{"compound": "Zn4SeS3", "space_group": "P-43m, no. 215", "system": "Zr-for-Zn substitution (ZrZn), alloy with an ordered atomic arrangement", "method": "r2SCAN with HSE06 band edges", "remark": "such peaks were too low in GaN", "Eem (radiative h⁺ capture, initial charge +1) [eV]": 1.25}